Simulation summary

When BaZn3Sb3 (P63/m, No. 176) is calculated with r2SCAN+rVV10, the average volume of barium atoms by Bader partitioning is 26.8 Å3, the average volume of zinc atoms by Bader partitioning is 18.8 Å3 and the average volume of antimony atoms by Bader partitioning is 38.0 Å3.
We ran r2SCAN on Zr4MnGa3 (Pmm2, No. 25) and found that its plasma frequency is 2.61 eV, its Fermi velocity vF (rms) is 2.86 ×10⁵ m/s, its resistivity–mean free path product (ρλ) is 22.8 ×10⁻¹⁶ Ω m², its lowest Drude plasma frequency is 0.69 eV, its Drude plasma energy (maximum over directions) is 3.38 eV and its figure of merit ρλ along the optimal transport axis is 13.6 ×10⁻¹⁶ Ω m².
When NaAg2PtCl8 (P2/m, No. 10) is calculated with HSE06, the maximum magnitude of the atomic-sphere moment μ(Ag) is 0.20 Bohr magnetons and the maximum magnitude of the atomic-sphere moment μ(Cl) is 0.19 Bohr magnetons.
We ran r2SCAN on Sc3MgCu4 (R-3m, No. 166) and found that its unscreened intraband plasma energy is 4.47 eV, its minimum unscreened plasma energy over polarizations is 4.37 eV, its energy of the lowest-lying plasmon is 12.88 eV, its Q_LSP (−ε′/ε″) at 633 nm is 0.65, its solar absorptance αs (opaque) is 36 % and its visible transmittance T_vis at a film thickness of 10 nm is 50 %.
We ran r2SCAN on Y6N3SeS2 (C2/m) and found that its imaginary part of the interband dielectric function at 3 eV is 1.8 and its imaginary part of the interband dielectric function at 5 eV is 6.0.
When AgPb4O4Cl (P4/n, No. 85) is calculated with r2SCAN+rVV10, the E(VB) − E(VB−1) is 0.21 eV.
We ran r2SCAN+rVV10 on InTeS2 (R-3m, No. 166) and found that its width of the photon-energy range with hyperbolic dispersion is 0.38 eV and its mean imaginary dielectric constant ε₂ due to interband transitions at wavelengths of 800 to 2500 nm is 4.8.
When LaFeF6 (Fm-3m, No. 225) is calculated with HSE06, the calculated minimum direct band gap is 5.49 eV.